Simulation summary

* cubic CdMg₃Te₄ in P-43m, #215, substitutional Al on the Mg site (Al_Mg), alloy with an ordered atomic arrangement: hybrid DFT (HSE06) nearest-neighbour Al–Te distance, charge state +1 2.64 Å, magnitude of the Al displacement from its lattice site for defect charge +1 0.01 Å